Simulation summary

[r²SCAN+rVV10//rev-vdW-DF2] CH3CH(CH3)N* → CH3C(CH3)N* + H* on the Al-terminated NiAl(100) surface (remark: not checked against measurements): reaction energy (each species adsorbed separately) = -0.47 eV
[optB88-vdW//rev-vdW-DF2] O2* → 2O* step on Rh(111) precovered with hexafluoroacetylacetonate (hfac) at 1.3 per nm², 1.57 nm² cell, hfac: hexafluoroacetylacetonate (remark: not checked against measurements): reaction energy (each species adsorbed separately) = -2.61 eV
[RPBE//rev-vdW-DF2] cleavage of one Br atom from adsorbed SiBr2 to form SiBr* and Br* on the Sc/Si termination of ScSi(010) (axes chosen so that c < a < b) (remark: not checked against measurements; an adsorbate has partly split): reaction energy (each species adsorbed separately) = -1.34 eV
[optB88-vdW//rev-vdW-DF2] I elimination from adsorbed cyclo[CH(SiI2)CHCHCHCH] to cyclo[CH(SiI)CHCHCHCH]* and I* on the NiSi(010) surface terminated by both Ni and Si (axes b < a < c) (remark: not checked against measurements; a bond is so stretched that an adsorbate may be little more than its pieces): reaction energy (each species adsorbed separately) = -0.25 eV
[rev-vdW-DF2] the reaction Ru(cyclo[CCHCHCHCH])(Cp)* → Ru(Cp)* + cyclo[CCHCHCHCH]* on Al/Ru-terminated RuAl(110) (remark: this method puts whole depositions too far uphill; an adsorbate's ring lies on the surface, and has nearly left its metal): reaction energy (each species adsorbed separately) = 0.06 eV
[rev-vdW-DF2 on r²SCAN+rVV10 geometries] BPSG (Si28B6P4O75 model, Si:B:P = 14:3:2), reaction B-O + CH3OH → B-OCH3 + H-O of one molecule with one B-O bond, mean over 3 typical bonds (remark: the same calculation in r2SCAN+rVV10 missed its lab check on reaction energies; the glass is a bond-switching model; at some sites the attacked bond doesn't fully break; at some sites the energy may include a settling of the glass): reaction energy (from the free gas and the empty glass, negative if favourable) = 0.07 eV
[rev-vdW-DF2//r²SCAN+rVV10] Ge(001)-(2×1), bare except at the reaction site, reaction SiH2Cl* → SiHCl* + H* (decomposition of an adsorbed fragment; the group's H moves to a surface Ge atom that is bonded to its site, and its Si atom bonds to a surface Ge atom that is bonded to its site) at neighbouring atoms of two dimers in one row (Ge-SiH2Cl and Ge-Cl), 2.56 nm² cell (remark: not checked against measurements; the reference surface relaxed to a lower form): reaction energy (to the product, at the best site found) = 0.04 eV
[PBE0-D3(BJ) on r²SCAN+rVV10 geometries] amorphous SiOC (9 at.% C, no H, modeled as Si42C10O64), reaction Si-C + HBr → Si-Br + H-C of one molecule with one Si-C bond, lowest found in a search over such bonds (remark: the same calculation in r2SCAN+rVV10 missed its lab check on reaction energies; the glass is a bond-switching model): reaction energy (from the free gas and the empty glass, negative if favourable) = -2.35 eV